Computed values

PBE+D2 gives a nanosheet of GeSb$_{2}$SeTe$_{3}$ (remark: doubtful) an ionization energy of 4.35 eV. r²SCAN+D3(BJ) predicts that the Li$_{3}$As(11-20) surface (space group P6/mmm) (9.0 Å thin film) has an electron affinity of 2.73 eV.